First-principles data

ordered Hf0.5Zr0.5O2 (No. 4), K_Zr defect, chemically ordered alloy; r2SCAN with HSE06 band edges + a polaron self-interaction correction (remark: the host's gap may be too narrow; the carriers probably lie mostly on the host's atoms); transition level ε(2−/3−) measured from the VBM 1.67 eV; transition level ε(2−/3−) measured down from the CBM 4.03 eV
amorphous oxide with a metal composition of In:Ga:Zn = 2:3:1, O atom (bonded to 2 In and 2 Ga at 1.86 to 2.47 Å), melt-quench model no. 8, without defects; r2SCAN with semicore states (remark: such values missed their lab check; a learned potential made the glass); oxygen-17 quadrupolar coupling C_Q -3.09 MHz
aqueous conversion of [Ce(H3SiO4)2(H2O)6]⁺ (square antiprismatic, doublet, ligand bound by 2 O, protonated at O ×6) to [Ce(H3SiO4)2(H2O)5]⁺ (capped trigonal prismatic, doublet, ligand bound by 2 O, protonated at O ×6), balanced by liquid water; ligand, in any protonation state: silicate; r2SCAN-D4/SMD//B3LYP-D4 with no outer waters (remark: not checked against measurements; Ce's f orbital was held fixed, which can move it by several kJ/mol); change in standard Gibbs free energy at 25 °C -1.9 kJ/mol
carbon outdiffusion at the molybdenum (100) surface, carbon at 1.3 atoms per nm², moving from its lowest energy minimum at depths of 2.15 to 4.3 Å to its lowest at depths up to 2.15 Å; rev-vdW-DF2 (remark: this method missed its lab check); overall ΔE‡ (no ZPE correction) 1.44 eV; zero-point energy (ZPE) contribution to the activation barrier -0.04 eV; frequency factor at 300 °C 8.8e+12 s⁻¹
zirconium trialuminide (No. 139), D0₂₃, [110] uniaxial tensile stress, other stress components relaxed to zero; r2SCAN meta-GGA; transverse strain perpendicular to the loading direction and to [001] at 15% tensile strain -1.3 %; transverse strain perpendicular to the loading direction and to [001] at 17.5% tensile strain -1.4 %; transverse strain perpendicular to the loading direction and to [001] at 20% tensile strain -1.5 %
α-cristobalite SiO2(101) with 4.9 Q3 silanols (single Si-OH) per nm², reaction O-WF5* + AlEt3 → O-WEtF4* + AlEt2F (ligand swap with a co-reactant; following O-H* + WF6 → O-WF5* + HF; the grafted W is bonded to one O of the surface), surface supercell of 1.63 nm²; transition-state theory on rev-vdW-DF2//r2SCAN+rVV10 (remark: not checked against measurements; the products lie above the transition state); common logarithm of the rate constant in s⁻¹ for the adsorbed reactant to cross the barrier at 100 °C 5.1; common logarithm of the rate constant in s⁻¹ for the adsorbed reactant to cross the barrier at 200 °C 6.5; common logarithm of the rate constant in s⁻¹ for the adsorbed reactant to cross the barrier at 300 °C 7.4; common logarithm of the rate constant in s⁻¹ for the adsorbed reactant to cross the barrier at 400 °C 8.1
low-density amorphous InGaZnO4 (5.24 g/cm³), O atom (neighbours Ga at 1.83 Å (which has 4 O), In at 1.99 Å (4 O), Zn at 2.04 Å (4 O); 2.85 Å from the defect) at an O vacancy (charge 0; the missing O was bonded to 2 In and 1 Zn; nearest metals In at 1.8 Å, Zn at 2.1 Å, In at 2.5 Å, Ga at 3.1 Å and Ga at 3.6 Å), spectrum broadened by 1 eV, photon energies calibrated using the experimental ZnO peak; LAK with a full core hole on r2SCAN geometries (remark: not checked against measurements; a learned potential made the glass); O K-edge XAS peak cross-section (1st of 4 peaks) 0.40 Mb; O K-edge XANES peak height (absolute cross section, 2nd of 4 peaks) 1.00 Mb; O K-edge XANES peak cross-section (peak 3 of 4) 0.58 Mb; σ_peak (O K-edge, peak 4 of 4) 0.57 Mb
monoclinic hafnia, H_i-O_i pair, net magnetization 1 μB (q = +2), 0 μB (q = +1), metastable geometry for q = +1; HSE06 hybrid DFT (remark: the pair isn't bound at some charges; one charge is only metastable; the host also self-traps holes; such energies were too low in their lab check); optical ionization energy (vertical) for hole detrapping from charge +2 2.51 eV
aqueous-phase scission of the yttrium–oxygen bond in YCl2(H2O)-OY(OH)2(H2O) (a molecular model for Y2O3) by H3PO4, 3 additional explicit water molecules, 1 M etchant, pathway in which the metal first binds the incoming group; B3LYP-D4/C-PCM (remark: this method missed its lab check; the metal has fewer neighbors than in many solids, so may react far more easily than its film; the metal may hold too few waters; ωB97M-V's barriers on metals are below measured ones; forms with a further bridge, which can be much lower, were left out); Gibbs free energy rise ΔG (25 °C, between the two barrier-defining points of ωB97M-V) 37.8 kJ/mol
rhodium metal (No. 225), Ti-C pair (Ti on Rh's site and interstitial C), 108-site cell, d_pair = 2.19 Å, 4 host neighbors in common, CN(C–Rh) = 5; r2SCAN meta-GGA; nearest C–Rh separation 1.93 Å
Si2N2O, recoiling N atom, sinoite structure, axes c < b < a, bonded to 3 Si, 200-atom cell at 0 K, kicked about 3° off the line of one of its bonds, towards that neighbour, 3° from pointing at a bonded neighbour, 167° from the c axis, on a line that passes 0.1 Å from the Si atom 1.7 Å ahead, one trajectory after a recoil of 74 eV; r2SCAN meta-GGA (remark: not checked against measurements); trajectory maximum of E_pot − E_pot(perfect crystal) 51.90 eV
gas-phase reaction Ir(C5Me5)(cod) → Ir(cod) + C5Me5, cod: 1,5-cyclooctadiene; a collision-limit estimate on r2SCAN-D4//PBE0-D3(BJ) (remark: not checked against measurements); upper limit of log10 k∞ (k∞ in s⁻¹) at 200 °C -28.2; upper limit of log10 k∞ (k∞ in s⁻¹) at 300 °C -19.6; upper limit of log10 k∞ (k∞ in s⁻¹) at 400 °C -13.6
product complex for the gas-phase protonolysis reaction MoH2Cl2 + H2 → MoH3Cl + HCl, triplet state; ωB97X-D3(BJ); H-Cl bond distance (bond that forms during the reaction) 1.29 Å; Mayer bond index of the H-Cl bond that the reaction creates 0.95
the aqueous cleavage of the Si-Si bond of SiF3-SiH2SiH3 (a cluster model of silicon) by F⁻, 3 further explicit waters, etchant at 1 mol/L, associative path; LC-ωPBE-D3(BJ)/SMD//B3LYP-D4 (remark: this method missed its lab check; no saddle was found, so a constrained structure stands in for it); Gibbs free energy of the first transition state (Si-F bond formation) relative to the separated reactants at 25 °C 28.9 kJ/mol
tetragonal SrTiO3 (I4/mcm), Na on Sr's site next to Sc on Ti's site, charge -1, spin 1/2, about C1 symmetry, nucleus: Na with 9 O at 2.52 to 2.89 Å, part of the defect, 2.74 Å from the atom with the most spin; r2SCAN on HSE06 geometries (remark: this charge is never the stable one; some of the distortion may be the host's own; the isotropic part lacks core polarization); isotropic hyperfine constant A_iso of ²³Na -3.89 MHz; ²³Na axial hyperfine parameter b (with A∥ = a + 2b) 0.55 MHz
amorphous oxide of In and Ga in the atomic ratio 1:1, O atom (neighbours Ga at 1.94 Å (which has 4 O), Ga at 1.95 Å (4 O), Ga at 2.17 Å (5 O), In at 2.25 Å (5 O)), melt-quench model no. 8, without defects; r2SCAN meta-GGA (remark: not checked against measurements; a learned potential made the glass); O 1s XPS binding energy shift (initial-state approximation) referenced to the mean of all O sites in the defect-free film 0.86 eV